Computed values

## hexagonal WO3 [P6/mmm]
r²SCAN results
energy separation between the two highest valence bands: 0.00 eV